First-principles data

Crystal & Space group & Case & Method & Remark & Top optical phonon [cm⁻¹] \\
\hline
Ag2SiSeTe2 & Cmc21 & - & r2SCAN & without LO-TO splitting & 378 \\
orthorhombic In4N3Sb & No. 25 & - & PBEsol & without LO-TO splitting & 544 \\
Tl2Se & P-3m1 & - & PBEsol & without LO-TO splitting & 100 \\
monoclinic ordered Hf0.5Ti0.5Se2 & No. 12 & - & rVV10 & without LO-TO splitting & 246 \\
tetragonal ZnBeS2 & No. 115 & - & PET-OMat-S (machine-learned potential) & without LO-TO splitting & 552 \\
HgInPSe & R3m & - & PET-OMAD-S (machine-learned potential) & without LO-TO splitting & 301 \\
orthorhombic FeTi3 & No. 71 & - & MACE-MPA-0 (machine-learned potential) & without LO-TO splitting & 238 \\
tetragonal K2Fr2OCl2 & No. 139 & - & PBEsol & without LO-TO splitting & 265 \\
trigonal Ga2Ru2Ge & No. 164 & - & PBEsol & without LO-TO splitting & 261 \\
cubic ZnO2 & No. 205 & (110) biaxial strain, ε = +1% & r2SCAN & without LO-TO splitting & 878 \\
La3YAs4 & Cmmm & on the lattice of La3YSb4 & r2SCAN & without LO-TO splitting & 151 \\
rhombohedral NbSe2 & No. 166 & - & LDA & without LO-TO splitting & 317 \\